{"compound": "Ni4Ta3P4", "space_group": "Pm", "method": "r²SCAN", "magnetic moment per atom [μB/atom]": 0.0}
{"compound": "ScI2F", "space_group": "Immm", "method": "vdW-DF-cx", "magnetic moment per atom [μB/atom]": 0.0}
{"compound": "ZrAs", "space_group": "Fm-3m", "method": "r²SCAN", "magnetic moment per atom [μB/atom]": 0.0}
{"compound": "Sr2TeCl2", "space_group": "P-3m1", "method": "r²SCAN+rVV10", "magnetic moment per atom [μB/atom]": 0.0}
{"compound": "MgLi2GeS4", "space_group": "Pmn21", "method": "r²SCAN", "magnetic moment per atom [μB/atom]": 0.0}
{"compound": "BiScO4", "space_group": "C2/c", "method": "r²SCAN", "magnetic moment per atom [μB/atom]": 0.0}
{"compound": "Sc4CS3", "space_group": "R-3m", "method": "r²SCAN", "magnetic moment per atom [μB/atom]": 0.0}
{"compound": "PtSiS", "space_group": "Pca21", "method": "HSE", "magnetic moment per atom [μB/atom]": 0.0}
{"compound": "OsOBr2", "space_group": "Immm", "method": "optB86b-vdW", "remark": "the magnetic order is undecided", "magnetic moment per atom [μB/atom]": 0.0}
{"compound": "CdZn2", "space_group": "Fd-3m", "method": "r²SCAN", "magnetic moment per atom [μB/atom]": 0.0}
{"compound": "PoSe2", "space_group": "P-3m1", "method": "r²SCAN+rVV10", "magnetic moment per atom [μB/atom]": 0.0}
{"compound": "BaSn4Ta4O15", "space_group": "Cm", "method": "r²SCAN", "magnetic moment per atom [μB/atom]": 0.0}
{"compound": "Al5VHfSi", "space_group": "Pmm2", "method": "GGA-PBE", "magnetic moment per atom [μB/atom]": 0.0}
{"compound": "Be3Cr2B", "space_group": "P63/mmc", "method": "r²SCAN", "magnetic moment per atom [μB/atom]": 0.0}
{"compound": "ordered ReSe1.5S0.5", "space_group": "P-1", "method": "r²SCAN+rVV10", "magnetic moment per atom [μB/atom]": 0.0}
{"compound": "ordered ScBr1.5Cl1.5", "space_group": "P31m", "method": "r²SCAN+D4", "magnetic moment per atom [μB/atom]": 0.0}
{"compound": "Cs2CaGeBr6", "space_group": "R-3", "method": "r²SCAN+rVV10", "magnetic moment per atom [μB/atom]": 0.0}
{"compound": "PtPd4ScH4", "space_group": "Cmmm", "method": "GGA-PBEsol", "magnetic moment per atom [μB/atom]": 0.0}
{"compound": "Na2Sm3O10B3", "space_group": "P1", "method": "r²SCAN", "remark": "4f moments left out", "magnetic moment per atom [μB/atom]": 0.0}
{"compound": "Sc2PbBr4Cl4", "space_group": "P2", "method": "rev-vdW-DF2", "magnetic moment per atom [μB/atom]": 0.0}
{"compound": "Na5Li3Nb8O24", "space_group": "R3", "method": "r²SCAN", "magnetic moment per atom [μB/atom]": 0.0}
{"compound": "YLa", "space_group": "R-3m", "method": "r²SCAN", "magnetic moment per atom [μB/atom]": 0.0}
{"compound": "MoNbPb2Se4", "space_group": "Pmm2", "method": "rev-vdW-DF2", "magnetic moment per atom [μB/atom]": 0.0}
{"compound": "PtV3O", "space_group": "Pm-3m", "method": "r²SCAN", "magnetic moment per atom [μB/atom]": 0.0}